* monoclinic HfO₂ (space group P2₁/c), aluminum–lanthanum defect pair (AlHf–LaHf), charge -1, spin 1/2, about C1 symmetry, nucleus: Hf with 7 O at 2.02 to 2.32 Å, 2.13 Å from the atom with the most spin: r2SCAN on HSE06 geometries (remark: this charge is never the stable one) atomic spin population (Voronoi partitioning) -0.015 electrons
* diamond cubic Si (space group Fd-3m), Ag on Si's site, charge +1, spin 1, about Cs symmetry, nucleus: Si with 3 Si at 2.33 to 2.35 Å and 1 Ag at 2.49 Å, with the most spin: hybrid DFT (HSE06) (remark: the ground state is unsure) atomic spin population (Voronoi partitioning) 0.318 electrons, Ns↑ − Ns↓ in the atom's PAW sphere 0.013 electrons, PAW-sphere p spin population of the atom 0.123 electrons, d-orbital spin population in the atom's PAW sphere 0.003 electrons
* monoclinic O₂Zr (space group P2₁/c), scandium–tantalum defect pair (ScZr–TaZr), charge -1, spin 1/2, about C1 symmetry, nucleus: Sc with 7 O at 2.07 to 2.36 Å, part of the defect, 3.27 Å from the atom with the most spin: PBEsol on HSE06 geometries atomic spin population (Voronoi partitioning) 0.004 electrons
* β-N₄Si₃, germanium–hafnium defect pair (GeSi–HfSi), charge -1, spin 1/2, about C1 symmetry, nucleus: Si with 4 N at 1.72 to 1.74 Å, 4.61 Å from the atom with the most spin: PBEsol on HSE06 geometries (remark: this charge is never the stable one) atomic spin population (Voronoi partitioning) 0.021 electrons
* 4H-CSi, chlorine–silicon defect pair (ClC–SiC), 4H polytype, charge +2, spin 1/2, on the hexagonal site of C and the quasi-cubic site of C, about Cs symmetry, nucleus: Si with 3 C at 1.84 Å, 1 Cl at 2.54 Å and 3 Si at 2.62 to 2.64 Å, with the most spin: DD-PBE0 on HSE06 geometries atomic spin population (Voronoi partitioning) 0.316 electrons
* diamond-cubic Ge (space group Fd-3m), Al on Ge's site next to N on Ge's site, at the measured lattice, charge -1, spin 1/2, about Cs symmetry, nucleus: Ge with 3 Ge at 2.45 to 2.46 Å, with the most spin: hybrid DFT (HSE06) (remark: this charge is never the stable one) atomic spin population (Voronoi partitioning) 0.421 electrons, Ns↑ − Ns↓ in the atom's PAW sphere 0.057 electrons, PAW-sphere p spin population of the atom 0.190 electrons, d-orbital spin population in the atom's PAW sphere -0.001 electrons
* C (space group Fd-3m), Be on C's site next to Si on C's site, charge -1, spin 1/2, about C3v symmetry, nucleus: C with 4 C at 1.53 to 1.55 Å, 4.95 Å from the atom with the most spin, mean of 3 alike: r2SCAN on HSE06 geometries atomic spin population (Voronoi partitioning) 0.017 electrons
* cassiterite (O₂Sn), aluminum–zinc defect pair (AlSn–ZnSn), charge -2, spin 1/2, about Cs symmetry, nucleus: Sn with 6 O at 1.99 to 2.12 Å, 3.67 Å from the atom with the most spin: DD-PBE0 on HSE06 geometries atomic spin population (Voronoi partitioning) 0.000 electrons